According to r²SCAN+U, SrMo3O14P2 [P21/m, #11] has a formation energy of -2.4 eV/atom.

At the r²SCAN+rVV10 level, Al2GaTe3 [C2/m, #12] shows a formation energy of -0.4 eV/atom.

According to r2SCAN, PbNa6O5 [I4mm, #107] has a formation energy of -1.4 eV/atom.

According to r2SCAN, Sc2Cu2Sr3O5S2 [I4/mmm, #139] has a formation energy of -2.7 eV/atom.

According to r²SCAN+U, alpha-Ni2P2O7 [P21/c] has a formation energy of -2.1 eV/atom.

According to r2SCAN, perovskite FeSrO3 has a formation energy of -2.3 eV/atom.

At the r²SCAN+rVV10 level, NbCuK2S4 [Fddd, #70] shows a formation energy of -1.2 eV/atom.

According to r2SCAN, BiYBa2O6 [Pn-3, #201] has a formation energy of -2.7 eV/atom.

According to r²SCAN+rVV10, HfIn2F6 [P-3m1, #164] has a formation energy of -3.1 eV/atom.

According to r²SCAN+rVV10, (H3O)CdCl3 [Pnma] has a formation energy of -1.1 eV/atom.

According to r²SCAN+U+rVV10, VAl2Cl8 [C2/c, #15] has a formation energy of -1.7 eV/atom.

According to r²SCAN+rVV10, InScSe2 [R-3m, #166] has a formation energy of -1.4 eV/atom.

At the r2SCAN level, OsBaF6 [R-3, #148] shows a formation energy of -2.8 eV/atom.

At the r²SCAN+rVV10 level, BiTeSe3 [P21/m] shows a formation energy of -0.1 eV/atom.

At the r2SCAN level, Al2CuAgS4 [I-42m, #121] shows a formation energy of -0.9 eV/atom.

According to r2SCAN, BaGe6N8 [Imm2, #44] has a formation energy of -0.4 eV/atom.